* α-Al2O3 (R-3c), P on Al's site, net spin 1 μB at charge -3 and 0 μB at charge -4: HISS (remark: one charge is never the lowest (negative U); an unsure charge correction; such values missed their lab check) emission width at 0 K (hole capture at charge -4) 0.68 eV
* the reaction Co(tmeda)Cl* → CoCl* + tmeda* on Si-terminated CoSi2(111), tmeda: tetramethylethylenediamine: r²SCAN+rVV10//rev-vdW-DF2 (remark: the same calculation in rev-vdW-DF2 missed its lab check; only an estimate, as no saddle converged) activation barrier from the adsorbed reactant 0.37 eV
* HF/β-Si3N4(0001) (clean surface), coverage 0.67 per nm², reacted: split into F (on Si) and H (on N), 1 F-H bond opened: rev-vdW-DF2//r²SCAN+rVV10 (remark: not checked against measurements; the surface is metastable, as it has a lower form) reactive adsorption energy from the gas (negative if exothermic) -3.90 eV
* O-doped wurtzite Al0.67Sc0.33N with O on 12.5% of anion sites and charge-compensating vacancies on 4.17% of cation sites, zero stress, one Al30Sc16N42O6 special quasirandom structure (SQS), single-domain: LDA (remark: not checked against measurements) piezoelectric constant e33 2.72 C/m², piezoelectric constant e31 -0.68 C/m², piezoelectric constant e15 -0.23 C/m², piezoelectric constant e31,f of a clamped film -2.66 C/m²
* polar orthorhombic (Pca21) Hf0.5Zr0.5O2 with Gd on 6.25% of the cation sites and compensating vacancies on 1.56% of the O sites, (111) film at -1% biaxial strain, one quasi-random Hf15Zr15Gd2O63 cell: r2SCAN (remark: not checked against measurements) lattice constant a 5.255 Å, lattice constant b 5.056 Å, lattice constant c 5.102 Å
* gaseous Hf(NMe2)3(OiPr), name: tris(dimethylamido)(isopropoxo)hafnium: ωB97M-V//ωB97X-D3(BJ) change in the cation's energy on relaxing from the neutral's geometry -0.74 eV
* the reaction Ir(EtCp)(chd)* → Ir(EtCp)* + chd* on Ir(111), chd: 1,3-cyclohexadiene: r²SCAN+rVV10//rev-vdW-DF2 (remark: this method puts whole depositions too far uphill) reaction energy (each species adsorbed separately) -3.34 eV
* V grown pseudomorphically on the clean TiC(100) surface: PBEsol (remark: the same calculation in r2SCAN+rVV10 missed its lab check on wetting) energy per atom to add monolayer 1 from the unstrained bulk metal (negative if it wets) 1.05 eV, energy per atom to add monolayer 2 from the unstrained bulk metal -0.39 eV, energy per atom to add monolayer 3 from the unstrained bulk metal -0.21 eV, change in surface energy from the first monolayer, against the bulk metal 1.80 J/m²